First-principles data

r²SCAN predicts that YbPdF6 (R-3) has an electron density of states mass of 16 m_e, an effective density of conduction states at 300 K of 1.7e+21 per cm³, a distance to the next conduction band of its spin of 0.10 eV, a distance to the conduction bottom of the other spin of 0.74 eV, a hole mass of 3.3 m_e and a hole density of states mass of 2.5 m_e.
r²SCAN gives La6CoRu2Au (R3) an elastic constant (C11) of 57.7 GPa, an elastic constant (C12) of 35.1 GPa, an elastic constant (C13) of 34.4 GPa, an elastic constant (C33) of 69.6 GPa, an elastic constant (C44) of 16.4 GPa and an elastic constant (C14) of -0.5 GPa.
r2SCAN+rVV10 shifted to the HSE06 gap gives AuSb2F12 (P-1) a refractive index at 589 nm (at 33° from c) of 1.52, a refractive index at 589 nm (at 41° from b) of 1.58 and a refractive index at 589 nm (at 50° from b) of 1.59.
r2SCAN+rVV10 predicts that RbTl2TmCl6 (R-3) has a distance to the next valence band of 0.15 eV.
r2SCAN+rVV10 shifted to the HSE06 gap gives C10H9O3N2Cl·H2O (P1) a refractive index at long wavelengths of 1.81, an electronic permittivity of 3.29, a refractive index at 589 nm of 1.88, a birefringence at long wavelengths of 0.555, a birefringence at 589 nm of 0.669 and a Abbe number of 14.
r2SCAN+rVV10 predicts that K5AgBr6 (C2/m) has a distance to the next valence band of 0.01 eV.
r²SCAN gives V3WMo3 (P21/m) a resistivity times mean free path along worst axis of 10.1 ×10⁻¹⁶ Ω m².
r²SCAN predicts that Ba2AgZn (Amm2) has an electrons per atom (filled shells, Ba 5p) of 6.0, a band centre from the Fermi level (filled shells, Ba 5p) of -14.43 eV, an electrons per atom (filled shells, Ag 4d) of 9.9, a band centre from the Fermi level (filled shells, Ag 4d) of -5.00 eV, an electrons per atom (filled shells, Zn 3d) of 10 and a band centre from the Fermi level (filled shells, Zn 3d) of -7.38 eV.